Computed values

| formula | space group | case | theory | formation energy from the elements [eV per atom] | experimental value |
|---|---|---|---|---|---|
| Cu₃Si₃B₂ | P1̄ | spin-unpolarized | r2SCAN | 0.10 | - |
| Bi₄TeS₅ | Pmn2₁ | - | r2SCAN+rVV10 | -0.39 | - |
| copper rhenium oxide Cu₃Re₂O₁₀ | P1̄ | - | r2SCAN+U+rVV10 | -1.27 | - |
| FeCo3Ni4Si4 | P63/mmc | - | r2SCAN | -0.35 | - |
| calcium ruthenium oxide CaRuO₅ | P2₁/c | - | r2SCAN | -1.39 | - |
| antifluorite rubidium telluride | - | - | r2SCAN+rVV10 | -1.19 | - |
| palladium titanium sulfide PdTiS₂ | R3m | - | r2SCAN+rVV10 | -1.11 | - |
| Fe₄OTe₅ | Pmc2₁ | - | r2SCAN | -0.18 | - |
| yttrium hafnium nitride Y₃HfN₄ | Cmmm | - | r2SCAN | -1.97 | - |
| Al₂Ge₂O₇ | P2/m | - | r2SCAN | -2.49 | - |
| zinc manganese vanadium nitride Zn₃MnVN₄ | Cmc2₁ | - | r2SCAN | -0.47 | - |
| lithium protactinium uranium oxide LiPaUO₆ | C2/c | - | r2SCAN | -3.35 | - |
| chromium oxide Cr₅O₁₂ | R3̄c | - | HSE06 | -1.67 | Cr5O12 (Pbcn): formation enthalpy = -2888.9 kJ/mol (298 K) |
| Co₃Pd₃GeSi₂ | P6̄2m | - | r2SCAN | -0.32 | - |
| Ni₂MnGeO₆ | Pna2₁ | - | r2SCAN+U | -1.61 | - |
| tin molybdenum nitride SnMoN | P4/nmm | - | r2SCAN+rVV10 | -0.03 | - |
| cesium calcium chloride Cs₂CaCl₄ | I4/mmm | - | r2SCAN0 | -2.56 | - |
| Mg2RhAs | P63/mmc | - | r2SCAN | -0.53 | - |
| TaSe | R-3m | - | r2SCAN+rVV10 | -0.69 | - |
| indium gallium selenide InGa₃Se₆ | P3₂ | - | r2SCAN+rVV10 | -0.68 | - |
| chromium vanadium oxide Cr₂VO₅ | C2/c | - | r2SCAN+U | -2.38 | - |
| PmScSiO₅ | C2/c | - | r2SCAN | -3.55 | - |
| vanadium ruthenium boride VRu₂B | P2₁/c | - | r2SCAN | -0.37 | - |
| Th3OsIrGa2 | Imm2 | - | r2SCAN | -0.68 | - |
| LaVMn₂ intermetallic | R3̄m | - | r2SCAN | 0.05 | - |
| Sr₂MoOS₃ | P1 | - | r2SCAN | -1.98 | - |
| vanadium iron boride V₉Fe₄B₂ | Cmmm | - | r2SCAN | -0.29 | - |
| ZrAuTl intermetallic | P6₃/mmc | - | r2SCAN | -0.28 | - |
| barium scandium selenide Ba₂Sc₂Se₅ | Pnna | - | r2SCAN | -2.08 | - |
| AgGeSiTe₄ | P2/c | spin-unpolarized | r2SCAN+rVV10 | -0.06 | - |
| strontium aluminum germanide SrAl₃Ge₂ | P6̄m2 | - | r2SCAN | -0.21 | - |
| manganese gold niobium sulfide MnAuNbS₄ | P3m1 | - | r2SCAN+rVV10 | -0.89 | - |